First-principles data

When L12 TiCo3 in Pm-3m is calculated with GGA-PBE, the density of states N(E) averaged over approximately E_F ± 0.2 eV is 1.126 states/eV per atom, the Fermi velocity averaged over the Fermi surface is 2.415 10⁵ m/s, the spin polarization around the Fermi energy is -75.06 % and the max. atomic spin moment m_s is 1.081 μ_B.
When Zn3SSeTe in Imm2 is calculated with GGA-PBEsol (remark: doubtful), the static ε_r is 10.7.
When Sn2SSe in R-3m is calculated with PET-OMat-S (machine-learned potential) (remark: without LO-TO splitting), the ω_max(Γ) is 169 cm-1.
When RuNiCu2 in Cm (+2% biaxial strain in the (100) plane) is calculated with GGA-PBE, the average volume per atom is 12.6 Å^3/atom.
We ran GGA-PBE on InAg2Sn in Fm-3m (under 12 GPa pressure) and found that its average volume per atom is 19.4 Å^3/atom.
When VBi2SbO8 in I-4 (in the Bi2VAsO8 lattice) is calculated with GGA-PBE, the average nearest-neighbor distance ⟨d_NN⟩ is 1.915 Å and the mean bond length between the Sb site and its 4 nearest neighbours is 1.902 Å.
When BaSrTi2O6 in P4mm (+2.4% uniaxial strain along [100]) is calculated with rigid-ion Morse (force field), the average volume per atom is 12.5 Å^3/atom.
We ran r²SCAN on RhV3Na3O8 in C2/m and found that its max. atomic spin moment m_s is 1.720 μ_B.